Simulation summary

Formula & Symmetry & System & Method & Remark & Directionally averaged hole effective mass (harmonic mean) [mₑ] \\
\hline
B1 O2 Se1 Y1 & Cmc2₁ & [010] axis strained by +2.4%, remaining dimensions unchanged & r2SCAN & doubtful & 0.733 \\
Al2 C6 Cl10 N2 S4 & P-1 & 0.5 GPa & BEEF-vdW & - & 2.920 \\